formula, case, theory, remark, result
bare (100) face of TiN, "Al atom (in C2H6Al; bonded to 2 C, and to N and Ti of the surface) of the adsorbed product of the step AlMe3 → AlMe2* + Me*, coverage 0.86 per nm²", r2SCAN ΔSCF on r2SCAN+rVV10 geometries, not checked against measurements; the program warned about the relaxation's electronic state; the product may have lower forms, "core-level Al 2p3/2 binding-energy shift (relative to Al bonded to 3 C in gaseous AlMe3, after adding the adsorbate-free surface's work function) -4.07 eV; initial-state part of the Al 2p3/2 shift (relative to Al bonded to 3 C in gaseous AlMe3, after adding the adsorbate-free surface's work function) -0.68 eV; final-state (screening) part of the Al 2p3/2 shift (relative to Al bonded to 3 C in gaseous AlMe3, after adding the adsorbate-free surface's work function) -3.39 eV"
hydroxylated α-Al2O3(0001) slab carrying 15.3 bridging OH groups per square nanometer of surface, "Al atom (in AlBr; bonded to Br, and to 3 O of the surface) of the adsorbed product of the step O-H* + O-AlBr2* → (O)2AlBr* + HBr (earlier: AlBr3 monomer binds at O-H and loses Br as HBr), coverage 0.73 per nm²", HSE06 ΔSCF on r2SCAN+rVV10 geometries, "its lab check passed, but had no case like this; the product may have lower forms", Al 2p3/2 binding energy shift relative to the substrate peak 0.40 eV
bare anatase-phase TiO2 (101) substrate, "Al atom (in CH3Al; bonded to C, and to 3 O of the surface) of the adsorbed product of the step AlMe2* → AlMe* + Me* (earlier: AlMe3 monomer dissociates at its bond to Me), coverage 0.86 per nm²", HSE06 ΔSCF on r2SCAN+rVV10 geometries, not checked against measurements; the product may have lower forms, Al 2p3/2 chemical shift referenced to Al bonded to 3 C in trimethylaluminum (TMA) vapor -0.07 eV
bare AlN(10-10), "surface Al atom (bonded to 3 N, and to O of the adsorbate; 0.1 Å above the adsorbate-free surface's top heavy atom) beside intact adsorbed hexafluoroacetylacetone (enol), coverage 1.08 per nm²", PBEsol ΔSCF on r2SCAN+rVV10 geometries, "its lab check passed, but had no case like this; at best metastable, as a reacted form is lower", Al 2p3/2 binding energy shift relative to the substrate peak 1.00 eV
"hydroxylated monoclinic HfO2(001), with 7.6 bridging OH per nm²", "Al atom (bonded to 3 Cl, and to O of the surface) of intact adsorbed AlCl3, coverage 0.95 per nm²", r2SCAN ΔSCF on r2SCAN+rVV10 geometries, "not checked against measurements; at best metastable, as a reacted form is lower", "XPS chemical shift of Al 2p3/2 vs. Al bonded to 3 Cl in AlCl3(g) -2.69 eV; initial-state component of the Al 2p3/2 binding energy shift with respect to Al coordinated by 3 Cl atoms in gaseous AlCl3 -1.45 eV; electronic relaxation part of the aluminum 2p3/2 XPS shift, referenced to Al attached to 3 Cl in AlCl3 vapour -1.24 eV"
"bare NiSi(010), in the setting Pnma, whose b is the shortest axis", "Al atom (bonded to O and 2 C, and to 2 Ni of the surface) of intact adsorbed AlMe2(OiPr), coverage 0.44 per nm²", PBEsol ΔSCF on r2SCAN+rVV10 geometries, "not checked against measurements; the thin slab distorts; the surface is metastable, as it has a lower form; at best metastable, as a reacted form is lower", "core-level Al 2p3/2 binding-energy shift (relative to Al bonded to O and 2 C in gaseous AlMe2(OiPr), after adding the adsorbate-free surface's work function) -1.56 eV"
bare InAs(110), "Al atom (in C2H6Al; bonded to 2 C, and to 2 As of the surface) of the adsorbed product of the step AlMe3 → AlMe2* + Me*, coverage 0.64 per nm²", HSE06 ΔSCF on r2SCAN+rVV10 geometries, not checked against measurements; the product may have lower forms, Al 2p3/2 chemical shift referenced to Al bonded to 3 C in trimethylaluminum (TMA) vapor -1.50 eV
am-Ta2O5 with a surface OH concentration of 4.7 per nm², "Al atom (in CH3AlCl; bonded to C and Cl, and to 3 O of the surface) of the adsorbed product of the step O-H* + AlMe2Cl → O-AlMeCl* + CH4, coverage 0.79 per nm²", HSE06 ΔSCF on r2SCAN+rVV10 geometries, "not checked against measurements; one small patch, and a learned potential made the glass; the surface is metastable, as it has a lower form; the product may have lower forms", Al 2p3/2 core-level shift (CLS) referenced to Al coordinated by 2 C and Cl in the free AlMe2Cl molecule -1.95 eV
adsorbate-free Au(111), "Al atom (in C2H6Al; bonded to 2 C, and to 2 Au of the surface) of the adsorbed product of the step AlMe3 → AlMe2* + Me*, coverage 0.86 per nm²", RPBE ΔSCF on r2SCAN+rVV10 geometries, not checked against measurements; the real surface's full reconstruction is left out; the product may have lower forms, "core-level Al 2p3/2 binding-energy shift (relative to Al bonded to 3 C in gaseous AlMe3, after adding the adsorbate-free surface's work function) -1.85 eV"
"Si(100)-(2×1), with one F on each dimer atom", "Al atom (in C4H10Al; bonded to 2 C, and to 2 F of the surface) of reacted AlEt3 (split into C4H10AlF (with F from the slab, on F) and C2H5 (on Si)), coverage 0.85 per nm²", PBEsol ΔSCF on r2SCAN+rVV10 geometries, not checked against measurements; other products may be lower, Al 2p3/2 core-electron binding energy shift (ΔCEBE) from Al attached to 3 C in gaseous Al(C2H5)3 0.43 eV
α-cristobalite SiO2(101) surface with 4.9 NH2 groups per nm², "Al atom (in AlCl2; bonded to 2 Cl, and to 2 N of the surface) of the adsorbed product of the step N-H* + AlCl3 → N-AlCl2* + HCl, coverage 0.61 per nm²", r2SCAN ΔSCF on r2SCAN+rVV10 geometries, "not checked against measurements; one of several forms of this termination; the surface is metastable, as it has a lower form; the product may have lower forms", "XPS chemical shift of Al 2p3/2 vs. Al bonded to 3 Cl in AlCl3(g) -3.67 eV; initial-state component of the Al 2p3/2 binding energy shift with respect to Al coordinated by 3 Cl atoms in gaseous AlCl3 -2.82 eV; electronic relaxation part of the aluminum 2p3/2 XPS shift, referenced to Al attached to 3 Cl in AlCl3 vapour -0.85 eV"
adsorbate-free W(110), "Al atom (bonded to 3 C, and to 3 W of the surface) of intact adsorbed AlEt3, coverage 0.88 per nm²", r2SCAN ΔSCF on r2SCAN+rVV10 geometries, "not checked against measurements; at best metastable, as a reacted form is lower", "core-level Al 2p3/2 binding-energy shift (relative to Al bonded to 3 C in gaseous AlEt3, after adding the adsorbate-free surface's work function) -1.62 eV; initial-state part of the Al 2p3/2 shift (relative to Al bonded to 3 C in gaseous AlEt3, after adding the adsorbate-free surface's work function) 1.19 eV; final-state (screening) part of the Al 2p3/2 shift (relative to Al bonded to 3 C in gaseous AlEt3, after adding the adsorbate-free surface's work function) -2.81 eV"
adsorbate-free Cu(111), "Al atom (in C2H6Al; bonded to 2 C, and to 3 Cu of the surface) of the adsorbed product of the step AlMe3 → AlMe2* + Me*, coverage 1.14 per nm²", PBEsol ΔSCF on r2SCAN+rVV10 geometries, not checked against measurements; the product may have lower forms, "core-level Al 2p3/2 binding-energy shift (relative to Al bonded to 3 C in gaseous AlMe3, after adding the adsorbate-free surface's work function) -1.99 eV"
(0001) face of beta-Si3N4 with surface densities of 6.0 nm⁻² F and 6.0 nm⁻² NH, "Al atom (bonded to 2 C and Cl, and to F of the surface) of intact adsorbed AlMe2Cl, coverage 0.67 per nm²", r2SCAN ΔSCF on r2SCAN+rVV10 geometries, not checked against measurements, Al 2p3/2 core-level shift (CLS) referenced to Al coordinated by 2 C and Cl in the free AlMe2Cl molecule -1.38 eV; ground-state (initial-state) contribution to the Al 2p3/2 CLS relative to Al bonded to 2 C and Cl in gas-phase AlMe2Cl -0.44 eV; final-state part of the Al 2p3/2 binding-energy shift vs. Al bonded to 2 C and Cl in gas-phase AlMe2Cl -0.94 eV